DFT results

Formula; Space group; Theory; Result
Ba5TiN4F2; Amm2; r2SCAN; "fluorine 2p occupation number per atom 5.7; centroid of the occupied F 2p PDOS (E_VBM = 0) -6.33 eV"
intermetallic ThCd2Sn; P4/mmm; r2SCAN; "spectral extent of optical hyperbolicity 0.00 eV; mean imaginary part of the interband dielectric function from 800 to 2500 nm 38"
Pr4O8PCl; Pmn21; r2SCAN; "average Bader charge of Pr 2.22 e; average Bader charge of P 3.86 e; average Bader charge of O -1.49 e; average Bader charge of Cl -0.82 e"
ZnBaOTe; Cmcm; r2SCAN+rVV10; "tellurium 5s occupation number per atom 1.9; centroid of the occupied Te 5s PDOS (E_VBM = 0) -10.72 eV; tellurium 5p occupation number per atom 5.1; centroid of the occupied Te 5p PDOS (E_VBM = 0) -2.05 eV"